We ran r²SCAN+rVV10 on a freestanding HfO$_2$ membrane with (001) faces and 6 cation layers, derived from the monoclinic P21/c polymorph (NH substituted for O on both faces, 1 per face per 26 Å² cell) (remark: not checked against measurements) and found that its average surface M–O_4c bond length is 2.22 Å and its Bader partial charge averaged over surface oxygen atoms bridging 4 cations is -1.37 e.